Simulation summary

## TiN(001)/a-ZrO2/TiN(001) stack with 5.2 excess O nm⁻² and an interstitial H, separation of 2.0 Å from the electrode's top atomic plane facing interface 1, areal concentration 8.6×10¹³ cm⁻²
LAK results
remark: one site in one model
Bader charge transfer from defect to electrode, in electrons gained by the electrode: 0.35
Bader charge of the H atom: 0.59 e

## interstitial N in a stack of amorphous HfO2 between W(110) electrodes with 6.2 more O per nm², 1.3 Å from the electrode's outer plane at interface 1, 8.8×10¹³ per cm²
LAK results
remark: one site in one model
Bader charge transfer from defect to electrode, in electrons gained by the electrode: -1.42
Bader charge of the N atom: -1.71 e

## interstitial F in a stack of monoclinic HfO2(010) between TiN(001) electrodes, 2.0 Å from the electrode's outer plane at interface 1, 9.4×10¹³ per cm²
DFT-PBEsol results
remark: one site in one model; the defect moves or rebonds away from this site; includes another atom's leaving its site
Bader charge transfer from defect to electrode, in electrons gained by the electrode: -0.42
Bader charge of the F atom: -0.78 e

## Ta-for-Al substitution in the TaN(001)/a-Al2O3/TaN(001) stack (excess O: 4.8 nm⁻²), interface 1, 2.4 Å from the electrode's outer plane, site bound to 4 O, 8.0×10¹³ /cm²
DFT-r2SCAN results
remark: one site in one model
Bader charge transfer from defect to electrode, in electrons gained by the electrode: 0.93
nearest-neighbour distance of the Ta atom (Ta–O): 1.86 Å
Bader charge of the Ta atom: 2.92 e

## F on O's site in a stack of amorphous Al2O3 between Ru(0001) electrodes, 8.2 Å from the electrode's outer plane at interface 1, in the amorphous Al2O3, at a site bonded to 3 Al, 10.5×10¹³ per cm²
DFT-r2SCAN results
remark: one site in one model; includes another atom's leaving its site
Bader charge transfer from defect to electrode, in electrons gained by the electrode: 0.67
Bader charge of the F atom: -0.93 e
nearest-neighbour distance of the F atom (F–Al): 1.84 Å

## Al replacing Hf in the Ti3AlC(001) / a-HfO2 / Ti3AlC(001) stack, N = 7.2×10¹³ cm⁻², 2.9 Å from the electrode's outermost plane at interface 1, site with 1 Al and 5 O bonds
LAK results
remark: one site in one model
Bader charge transfer from defect to electrode, in electrons gained by the electrode: -0.73
Bader charge of the Al atom: 2.58 e

## Al_Si in the Ru(0001)/a-SiO2/Ru(0001) stack with 1.1 excess O per nm², interface 1, 2.6 Å from the electrode's outer plane, site bound to 4 O, 10.5×10¹³ /cm²
DFT-PBEsol results
remark: one site in one model
Bader charge transfer from defect to electrode, in electrons gained by the electrode: -0.44
Bader charge of the Al atom: 2.53 e

## interstitial H in a stack of amorphous Al2O3 between Mo(110) electrodes with 6.2 more O per nm², separation of 1.1 Å from the electrode's top atomic plane facing interface 1, areal concentration 8.9×10¹³ cm⁻²
DFT-PBEsol results
remark: one site in one model
Bader charge transfer from defect to electrode, in electrons gained by the electrode: -0.38
Bader charge of the H atom: -0.43 e

## Ti on Hf's site in a stack of orthorhombic Hf0.5Zr0.5O2 between TiN(111) electrodes with 5.6 more O per nm², 3.0 Å from the electrode's outer plane at interface 1, in the orthorhombic Hf0.5Zr0.5O2, at a site bonded to 7 O, 6.3×10¹³ per cm²
DFT-r2SCAN results
remark: one site in one model
Bader charge transfer from defect to electrode, in electrons gained by the electrode: -0.41
nearest-neighbour distance of the Ti atom (Ti–O): 1.98 Å
Bader charge of the Ti atom: 1.80 e

## an O vacancy in a stack of amorphous Al2O3 between TiN(001) electrodes, 3.5 Å from the electrode's outer plane at interface 2, in the amorphous Al2O3, at a site bonded to 3 Al, 8.6×10¹³ per cm²
LAK results
remark: one site in one model; unstable Bader basins
Bader charge transfer from defect to electrode, in electrons gained by the electrode: 0.00

## V_O in a monoclinic-HfO2(001) stack between TaN(001) electrodes, N = 7.5×10¹³ cm⁻², 1.9 Å from the electrode's outermost plane at interface 2, site with 2 Hf and 1 Ta bonds
DFT-r2SCAN results
remark: one site in one model; includes another atom's leaving its site; unstable Bader basins
Bader charge transfer from defect to electrode, in electrons gained by the electrode: 0.94

## N on O's site in a stack of amorphous SiO2 between TaN(001) electrodes with 4.0 more O per nm², N = 8.0×10¹³ cm⁻², 2.3 Å from the electrode's outermost plane at interface 1, site with 1 Si and 1 Ta bonds
DFT-HSE06 results
remark: one site in one model
Bader charge transfer from defect to electrode, in electrons gained by the electrode: -0.23
Bader charge of the N atom: -1.69 e

## Al-for-Si substitution in the TiN(001)/a-SiO2/TiN(001) stack (excess O: 1.7 nm⁻²), N = 8.6×10¹³ cm⁻², 2.1 Å from the electrode's outermost plane at interface 1, site with 1 N and 3 O bonds
DFT-HSE06 results
remark: one site in one model
Bader charge transfer from defect to electrode, in electrons gained by the electrode: -0.58
Bader charge of the Al atom: 2.55 e

## Al on Zr's site in a stack of orthorhombic Hf0.5Zr0.5O2 between W(001) electrodes with 6.0 more O per nm², 7-fold O-coordinated site in o-Hf0.5Zr0.5O2, 3.1 Å from the outer electrode plane at interface 1, 7.5×10¹³ cm⁻²
DFT-PBEsol results
remark: one site in one model
Bader charge transfer from defect to electrode, in electrons gained by the electrode: -0.34
Bader charge of the Al atom: 2.52 e

## interstitial O in a stack of monoclinic HfO2(010) between Mo(110) electrodes with 5.6 more O per nm², separation of 1.3 Å from the electrode's top atomic plane facing interface 1, areal concentration 9.4×10¹³ cm⁻²
DFT-r2SCAN results
remark: one site in one model
Bader charge transfer from defect to electrode, in electrons gained by the electrode: -0.95
nearest-neighbour distance of the O atom (O–Hf): 1.97 Å
Bader charge of the O atom: -1.22 e

## single missing O atom in a stack of amorphous HfO2 between two Ru(0001) electrodes, N = 10.5×10¹³ cm⁻², 2.3 Å from the electrode's outermost plane at interface 2, site with 3 Hf and 1 Ru bonds
LAK results
remark: one site in one model; the defect moves or rebonds away from this site; includes another atom's leaving its site
Bader charge transfer from defect to electrode, in electrons gained by the electrode: 0.98

## hydrogen interstitial in an platinum(111)/amorphous HfO2/platinum(111) stack, at interface 1, 8.9 Å from the electrode's outer plane, in amorphous HfO2, 9.9×10¹³ per cm²
DFT-HSE06 results
remark: one site in one model; run without spin
Bader charge transfer from defect to electrode, in electrons gained by the electrode: 0.46
nearest-neighbour distance of the H atom (H–O): 0.970 Å
Bader charge of the H atom: 0.59 e

## Nb on Si's site in a stack of amorphous SiO2 between Mo(110) electrodes with 1.8 more O per nm², 2.6 Å from the electrode's outer plane at interface 1, at a site bonded to 4 O, 8.9×10¹³ per cm²
DFT-r2SCAN results
remark: one site in one model
Bader charge transfer from defect to electrode, in electrons gained by the electrode: -0.24
nearest-neighbour distance of the Nb atom (Nb–O): 1.97 Å
Bader charge of the Nb atom: 2.10 e

## interstitial H in a stack of monoclinic HfO2(001) between TaC(001) electrodes, 1.9 Å from the electrode's outer plane at interface 1, 7.5×10¹³ per cm²
LAK results
remark: one site in one model
Bader charge transfer from defect to electrode, in electrons gained by the electrode: -0.47
Bader charge of the H atom: -0.61 e